First-principles data

Zr3Ir4Si4 in No. 71
functional: DFT-LDA
crystal density: 11.39 g cm⁻³
energy above the lowest-energy combination of other phases: 47 meV atom⁻¹
density of states at the Fermi energy: 0.49 per eV per atom